amorphous indium gallium zinc oxide with an atomic ratio of In:Ga:Zn = 1:3:6, O atom (bonded to 2 Ga and 1 Zn; 1.64 Å from the defect) at interstitial H (charge +1; as a hydroxyl; nearest metals Zn at 2.3 Å, Zn at 2.4 Å, Ga at 2.5 Å, Zn at 2.6 Å and Ga at 2.7 Å) by HSE06 on r2SCAN geometries (remark: such values missed their lab check; a learned potential made the glass) => quadrupole coupling C_Q of ¹⁷O 4.57 MHz
amorphous Ga₂O₃ (a-Ga₂O₃), O atom (bonded to 3 Ga; 3.98 Å from the defect) at interstitial H (charge -1; as H on metal; nearest metals Ga at 1.5 Å, Ga at 2.4 Å, Ga at 3.1 Å, Ga at 3.2 Å and Ga at 3.3 Å) by LAK on r2SCAN geometries (remark: such values missed their lab check; a learned potential made the glass; usually not the lowest form at this charge) => quadrupole coupling C_Q of ¹⁷O 5.16 MHz
amorphous indium gallium zinc oxide with an atomic ratio of In:Ga:Zn = 4:2:3, O atom (bonded to 2 In and 1 Ga; 4.00 Å from the defect) at an O vacancy holding one H (charge -1; as H on metal; the missing O was bonded to 1 In, 1 Ga and 2 Zn; nearest metals Zn at 1.6 Å, Ga at 1.7 Å, Zn at 2.0 Å, In at 2.6 Å and Zn at 3.2 Å) by r²SCAN (remark: such values missed their lab check; a learned potential made the glass; it may ionize in a larger cell; metals trap two of the electrons, and in HSE06 such forms are almost never as stable as charge +1) => quadrupole coupling C_Q of ¹⁷O 4.81 MHz, field-gradient asymmetry η 0.21
amorphous Ga-Zn oxide (Ga:Zn = 5:1), O atom (bonded to 3 Ga; 3.74 Å from the defect) at an O vacancy holding two H (charge 0; as two H on metals; the missing O was bonded to 3 Ga; nearest metals Ga at 1.7 Å, Ga at 1.9 Å, Ga at 2.3 Å, Ga at 3.3 Å and Ga at 3.4 Å) by r²SCAN (remark: such values missed their lab check; a learned potential made the glass) => quadrupole coupling C_Q of ¹⁷O 3.43 MHz, field-gradient asymmetry η 0.77